crystal & symmetry & method & result \\
\hline
SrCoZn2Ga & P4/mmm & r2SCAN meta-GGA & first-neighbor distance r(Co–Ga) 2.27 Å; first-neighbor distance r(Co–Zn) 2.34 Å; first-neighbor distance r(Sr–Zn) 3.26 Å \\
Cs2UNp2S6 & C2/m & r2SCAN+rVV10 & first-neighbor distance r(U–S) 2.72 Å; first-neighbor distance r(Np–S) 2.80 Å; first-neighbor distance r(Cs–S) 3.51 Å \\
Cu$_{4}$Ge$_{3}$SiO$_{12}$ & Pmm2 & r2SCAN+U+rVV10 & first-neighbor distance r(Si–O) 1.62 Å; first-neighbor distance r(Ge–O) 1.74 Å; first-neighbor distance r(Cu–O) 1.93 Å \\
ZnSc$_{6}$Sb$_{2}$ & P$\bar{6}$2m & r2SCAN meta-GGA & first-neighbor distance r(Sc–Zn) 2.74 Å; first-neighbor distance r(Sc–Sb) 2.96 Å \\
Hf$_{3}$Si$_{2}$ & P4/mbm & r2SCAN meta-GGA & NN Si–Si separation 2.45 Å; first-neighbor distance r(Hf–Si) 2.72 Å \\
Ni2ZrSi & P63/mmc & r2SCAN meta-GGA & first-neighbor distance r(Ni–Si) 2.37 Å; first-neighbor distance r(Ni–Zr) 2.67 Å \\
AlCa & Pbcm & r2SCAN meta-GGA & NN Al–Al separation 2.71 Å; first-neighbor distance r(Ca–Al) 3.16 Å \\
BeGdRbTe$_{3}$ & Cmcm & r2SCAN+rVV10 & first-neighbor distance r(Be–Te) 2.47 Å; first-neighbor distance r(Gd–Te) 3.05 Å; first-neighbor distance r(Rb–Te) 3.64 Å \\